Si5Ge3 (P-43m) was studied in HSE (remark: doubtful: it includes the strain energy of another functional's geometry), where its ΔE<sub>mix</sub> vs. Fd-3m Ge and Fd-3m Si equals 14.91 meV per atom.